DFT results

GaAl3P4 (space group P-43m), interstitial Na, an ordered alloy
functional: r²SCAN with HSE06 band edges
remark: a lower state may be missing
q_max (stable charge states): 1 e
q_min (lowest stable charge state): 0.00 e